Simulation summary

monoclinic KAsSe2 (Cc, #9) / r2SCAN / formation energy per atom -0.73 eV atom⁻¹